Calculated properties

compound & symmetry & functional & volume [Å³ per atom] \\
\hline
CaPdSi2Ge & I4mm & PBEsol & 18.1 \\